Calculations on an unsupported 2-cation-layer Hf0.5Zr0.5O2 (001) slab cleaved from the tetragonal P42/nmc phase (indexed on a 3.6 × 3.6 × 5.2 Å cell, Hf and Zr in alternate planes, in-plane lattice relaxed, with areas as cut, bare, held to its symmetry) with r²SCAN on r²SCAN+rVV10 geometries (remark: not checked against measurements; keeps its phase only while its symmetry is held) yield a surface energy γ (mean of both faces) of 0.75 J m-2, an E − E(bulk monoclinic P21/c) of 712.9 meV per cation and a vacuum-level difference ΔE_vac between the two sides (absolute value) of 0.00 eV.
Calculations on a free-standing (-101) film of 8 cation layers cut from monoclinic (P21/c) ZrO2 (with 1 HF taken up on each face per 35 Å² cell) with PBEsol on r²SCAN+rVV10 geometries (remark: not checked against measurements) yield a surface energy γ (mean of both faces, relative to the crystal and free HF at 0 K) of 0.35 J m-2, a ΔE vs. bulk m-phase (P21/c) and free HF at 0 K of 95.7 meV per cation and an E_ads per HF on the clean slab (negative if exothermic) of -2.197 eV.
Calculations on an unsupported 6-cation-layer HfO2 (112) slab cleaved from the tetragonal P42/nmc phase (indexed with a = 3.6 Å, b = 3.6 Å, c = 5.2 Å, no adsorbates, symmetry imposed) with one-shot HSE06 on r²SCAN+rVV10 orbitals and geometries (remark: not checked against measurements; keeps its phase only while its symmetry is held) yield a surface energy γ (mean of both faces) of 1.69 J m-2 and an E − E(bulk monoclinic P21/c) of 796.0 meV per cation.